{"compound": "C16H13N3O5S", "space_group": "P-1", "method": "r2SCAN+rVV10", "per-atom electron population of the occupied C(2p) states": 2.8, "normalized first moment of the occupied C 2p projected density of states about the VBM [eV]": -4.67, "per-atom electron population of the occupied H(1s) states": 0.7, "normalized first moment of the occupied H 1s projected density of states about the VBM [eV]": -5.74, "per-atom electron population of the occupied O(2p) states": 4.7, "normalized first moment of the occupied O 2p projected density of states about the VBM [eV]": -2.72}
{"compound": "C10H16N2O4", "space_group": "P2_1/c", "method": "r2SCAN+rVV10", "me* along b [m0]": 1.3, "electron effective mass me* along the a direction [m0]": 1.6}
{"compound": "MgZn6Ga6 intermetallic", "space_group": "P6/mmm", "method": "r2SCAN", "formation energy per atom [eV/atom]": 0.1}
{"compound": "Sc3Cu2Al4 intermetallic", "space_group": "C2/m", "method": "r2SCAN", "colour parameter L*": 74, "redness (a*)": 2, "CIE 1976 b* coordinate": 10, "CIE 1976 a,b chroma": 11}
{"compound": "CuMg(SeO4)2", "space_group": "P2_1/c", "method": "r2SCAN+U", "⟨μ_spin(Cu)⟩ including induced moments [μB]": 1}
{"compound": "lanthanum neptunium bromide (LaNpBr6)", "space_group": "P-6", "method": "r2SCAN+rVV10", "minimum neptunium–bromine bond distance d_min [Å]": 3.06, "minimum lanthanum–bromine bond distance d_min [Å]": 3.09}
{"compound": "Rb2MgGeCl6", "space_group": "Fm-3m", "method": "r2SCAN+rVV10", "mean Bader atomic volume of rubidium [Å3]": 28.5, "mean Bader atomic volume of magnesium [Å3]": 5.4, "mean Bader atomic volume of germanium [Å3]": 15.2, "mean Bader atomic volume of chlorine [Å3]": 31.2}
{"compound": "Na3Cr(PO4)2", "space_group": "C2/m", "method": "r2SCAN+U", "volume [Å^3/atom]": 11}